First-principles data

When Mg$_2$Y (Fd$\bar{3}$m) is calculated with HSE12s (remark: without LO-TO splitting), the highest-frequency Γ mode without LO–TO splitting is 334 cm⁻¹.
When NbIrCo$_2$ (P4/mmm) is calculated with hybrid DFT (HSE06) (remark: without LO-TO splitting), the highest-frequency Γ mode without LO–TO splitting is 263 cm⁻¹.